First-principles data

Calculations on HfZr3Au2 [P4mm] with DFT (PBEsol) yield a resistivity times mean free path, ρλ (in the basal plane) of 19.73 10⁻¹⁶ Ω m², a resistivity times mean free path, ρλ (along c) of 19.75 10⁻¹⁶ Ω m², a Poisson's ratio (Hill average) of 0.335, a longitudinal speed of sound in a polycrystal of 4.191 km/s, a transverse speed of sound in a polycrystal of 2.090 km/s and an elastic Debye temperature of 255.7 K.

With hybrid DFT (HSE06), we obtain for TiSi$_3$C$_4$ [P3m1] (+0.8% uniaxial strain parallel to [1$\bar{1}$00]) a calculated smallest direct gap of 2.206 eV.

With DFT-LDA, we obtain for 2H-WTe$_2$ (biaxial ε$_∥$ = +2.4%, (0001) plane) a lowest optical phonon at the zone centre (negative if imaginary) of 25.03 cm⁻¹.

Calculations on fcc Ag (biaxial ε$_∥$ = +1.5%, (110) plane) with EAM (force field) yield an energy relative to the unstrained cell of 4.138 meV/atom and a mean in-plane stress, positive in tension of 2.542 GPa.